First-principles data

BEEF-vdW gives MgCu₂SiSTe₃ in #8 a calculated band gap of 0.8 eV.
PET-OMAD-S (machine-learned potential) predicts that BaAuIn₂Ge (barium gold indium germanide) in #107 has a Hill shear modulus of 26.89 GPa, a Young's modulus (Voigt–Reuss–Hill average) of 69.18 GPa, a single-crystal elastic constant C11 of 81.29 GPa, a single-crystal elastic constant C12 of 33.40 GPa, a single-crystal elastic constant C13 of 42.19 GPa and a single-crystal elastic constant C33 of 89.84 GPa.
r2SCAN predicts that the (110) surface plane of HfV₂O₆ (hafnium vanadium oxide) in #12 (12.9 Å film) has an IP of 5.3 eV.
r2SCAN-L predicts that the (110) surface of ZrTiPd2 in P4/mmm (10.8 Å film) has a N(E) within ~0.2 eV of EF of 1.051 states/eV per atom.
PBEsol gives the (110) surface of HoAsO4 in I41/amd (10.0 Å film) a net magnetic moment μ of 0.7 μB per atom.
PBEsol predicts that intermetallic YScZnIn in #131 has a N(E) within ~0.4 eV of EF of 0.721 states/eV per atom, a Hill shear modulus of 35.56 GPa, a Young's modulus (Voigt–Reuss–Hill average) of 91.38 GPa, a single-crystal elastic constant C11 of 135.6 GPa, a single-crystal elastic constant C12 of 15.86 GPa and a single-crystal elastic constant C13 of 60.73 GPa.
PBEsol gives the (100) surface plane of BaLaFeO₄ (barium lanthanum iron oxide) in #107 (7.5 Å film) a N(E) within ~0.2 eV of EF of 0.312 states/eV per atom, a spin polarization ratio near the Fermi energy of -53.87 % and a highest spin moment of any atom of 3.475 μB.
OFR2 predicts that molybdenum on the tantalum site (site 1 of 2) in Ta₂NbVO₁₀ (tantalum niobium vanadium oxide) in #38 (1 in 4) (remark: doubtful: it includes the strain energy of another functional's geometry) has a substitutional energy of 2.9 eV.
LDA gives the (110) surface plane of intermetallic PuIn in #123 (11.0 Å film) a surface formation energy of 1.2 J/m^2.
GAM gives the (100) surface plane of KAuCl₂ (potassium gold chloride) in #12 (4.1 Å film) an IP of 6.2 eV.
SevenNet-l3i5 (machine-learned potential) gives the (100) surface plane of CoGaGe (cobalt gallium germanide) in #129 (7.8 Å film) a surface formation energy of 0.8 J/m^2.
r2SCAN gives the (100) surface of Bi2SSe2 in Pnma (11.5 Å film) an IP of 5.6 eV.